DFT results

AlPSiS in P3m1
functional: HSE06+D3
lattice constant a: 3.538 Å
lattice constant c: 7.935 Å
density: 2.280 g/cm³
mean distance to the nearest neighbour: 2.279 Å
mean spacing of the layers: 7.935 Å

tetragonal AuRh2Zr2 (100) surface in No. 127, thickness t = 11.0 Å
functional: rev-vdW-DF2
remark: doubtful: it includes the strain energy of another functional's geometry
surface energy: 2.03 J/m2